Simulation summary

| formula | space group | functional | energy of formation [eV/atom] |
|---|---|---|---|
| RaSrI₄ | R3̄m, No. 166 | r2SCAN+rVV10 | -1.95 |
| YMgFe₄ | F4̄3m, No. 216 | r2SCAN meta-GGA | 0.07 |
| Sr₇Mn₇O₂₀ | P2/m, No. 10 | r2SCAN+U | -2.54 |
| Sr₃Ir₂C | C2/c, No. 15 | r2SCAN meta-GGA | -0.27 |
| Ba3Bi2WO9 | P-3c1 | r2SCAN meta-GGA | -2.40 |
| CaLaPd5Sb2 | P4/mmm | r2SCAN meta-GGA | -0.76 |
| FrNaH₂ | P4/nmm, No. 129 | r2SCAN meta-GGA | -0.23 |
| CeVO4 | I41/amd | r2SCAN+U | -3.19 |